We ran TPSS on TaTi2Hf2N5 (space group #160) and found that its density of states N(E) averaged over approximately E_F ± 0.2 eV is 0.356 states/eV per atom.
When NbSbCl (space group R3m) is calculated with DFT-LDA (remark: doubtful), the density of states N(E) averaged over approximately E_F ± 0.2 eV is 0.495 states/eV per atom.
We ran GGA-PBE on NiAs-type CuSn (space group #194) (under uniaxial strain of +1.5% in the [0001] direction) and found that its density of states N(E) averaged over approximately E_F ± 0.2 eV is 0.339 states/eV per atom, its mean carrier speed at the Fermi energy is 10.95 10⁵ m/s and its stress along the uniaxial loading direction (positive for tension) is 1.839 GPa.
We ran GGA-PBEsol on Ni4AuCuSn2 (space group R-3m) (+4.5% biaxial strain in the (0001) plane, other dimensions held) and found that its density of states N(E) averaged over approximately E_F ± 0.2 eV is 0.587 states/eV per atom, its strain energy is 59.00 meV/atom and its average in-plane normal stress (+ tensile, − compressive) is 13.82 GPa.
When rock-salt ZnTe (space group Fm-3m) is calculated with GGA-PBE, the density of states N(E) averaged over approximately E_F ± 0.2 eV is 0.517 states/eV per atom, the mean carrier speed at the Fermi energy is 6.275 10⁵ m/s, the isotropic shear modulus μ (Hill approximation) is 20.42 GPa, the modulus of elasticity (Hill average) is 54.62 GPa, the elastic stiffness coefficient c11 is 93.74 GPa and the elastic stiffness coefficient c12 is 36.98 GPa. In experiments on ZnTe (F-43m), the shear modulus is 23.5 GPa and the Young's modulus is 61.1 GPa.
When Bi2Sn6AuPd (space group #3) (biaxial ε_∥ = +1.2%, (100) plane) is calculated with LAK (remark: doubtful), the density of states N(E) averaged over approximately E_F ± 0.2 eV is 0.335 states/eV per atom.
We ran WC on In2CuAu3 (space group #187) (pressure: 12 GPa) and found that its density of states N(E) averaged over approximately E_F ± 0.2 eV is 0.186 states/eV per atom.
We ran DFT-LDA on Hf3AlC (space group Pm-3m) (on the lattice of Ti3AlC) and found that its density of states N(E) averaged over approximately E_F ± 0.2 eV is 0.323 states/eV per atom.
We ran GGA-PBEsol on W2Co (space group Fmmm) (remark: doubtful) and found that its density of states N(E) averaged over approximately E_F ± 0.2 eV is 0.543 states/eV per atom.
We ran BLYP on PdCo2RuGe2 (space group P-6m2) and found that its density of states N(E) averaged over approximately E_F ± 0.2 eV is 1.225 states/eV per atom, its DOS spin polarization near E_F is -44.55 % and its maximum local spin moment is 0.978 μB.
When Bi2Au3K3 (space group #187) is calculated with r2SCAN+D3(BJ), the density of states N(E) averaged over approximately E_F ± 0.2 eV is 0.286 states/eV per atom.
When FeRuCo2Ni2 (space group Pm) (-1% uniaxial strain along [010]) is calculated with GGA-PBE, the density of states N(E) averaged over approximately E_F ± 0.2 eV is 1.325 states/eV per atom, the DOS spin polarization near E_F is -27.58 %, the maximum local spin moment is 2.372 μB, the strain energy is 1.064 meV/atom and the stress along the uniaxial loading direction (positive for tension) is -2.927 GPa.